Calculated properties

CsRbPdBrCl5 [Imm2] was studied in HSE06 (remark: doubtful: it includes the strain energy of another functional's geometry), where its excess enthalpy over a mechanical mixture of F-43m CsRbPdCl6 and F-43m CsRbPdBr6 equals 1.791 meV per atom.

Within GGA-PBEsol, CsRbPdBr5Cl [Imm2] is found to have an excess enthalpy over a mechanical mixture of F-43m CsRbPdCl6 and F-43m CsRbPdBr6 of 1.946 meV per atom.

Within SCAN, CsRbPdBr3Cl3 [C2] (remark: doubtful: it includes the strain energy of another functional's geometry) is found to have an excess enthalpy over a mechanical mixture of F-43m CsRbPdCl6 and F-43m CsRbPdBr6 of 3.550 meV per atom.